DFT results

Compound  Space group  Case  Functional  Result
K5CuSb2  R-3m  +2.4% biaxial strain in the (0001) plane  r2SCAN+D3(BJ)-ATM  lowest ω<sub>opt</sub>(Γ) (< 0 if imaginary) 35.92 cm^-1; one-third of the trace of the high-frequency dielectric tensor 5.815; mean long-wavelength refractive index 2.411
Bi2Te2Se  -  sheet, -0.75% biaxial strain in its plane  PBE+D3  computed band gap 0.9 eV